At the r²SCAN level, rhombohedral Cu$_{3}$TeS$_{3}$Cl (R3m, No. 160) shows an electrons per atom (filled shells, Cu 3d) of 9.8, a band centre from the valence band top (filled shells, Cu 3d) of -1.84 eV, an electrons per atom (filled shells, Te 5s) of 1.8, a band centre from the valence band top (filled shells, Te 5s) of -12.49 eV, an electrons per atom (filled shells, Te 5p) of 3.2 and an electrons per atom (filled shells, S 3p) of 4.7. At the r²SCAN level, orthorhombic CoNi$_{5}$Ga$_{6}$ intermetallic (Immm, No. 71) shows an electrons per atom (filled shells, Co 3d) of 7.9, a band centre from the Fermi level (filled shells, Co 3d) of -2.39 eV, an electrons per atom (filled shells, Ni 3d) of 8.9, a band centre from the Fermi level (filled shells, Ni 3d) of -2.27 eV, an electrons per atom (filled shells, Ga 4s) of 1.1 and a band centre from the Fermi level (filled shells, Ga 4s) of -7.94 eV. At the r²SCAN level, Sr2Pt4GeSi3 (P-4m2) shows an electrons per atom (filled shells, Si 3p) of 3.0 and a band centre from the Fermi level (filled shells, Si 3p) of -3.83 eV. According to r²SCAN, orthorhombic hafnium zinc germanide (HfZn$_{2}$Ge$_{2}$) (Cmcm, No. 63) has an electrons per atom (filled shells, Ge 4p) of 3.0 and a band centre from the Fermi level (filled shells, Ge 4p) of -3.93 eV.